Computed values

crystal	symmetry	theory	polar well depth [meV/atom]	polarization switching barrier [meV/atom]
BaZnO2 (barium zincate)	No. 152	r2SCAN+rVV10, an upper bound	0.0	0.0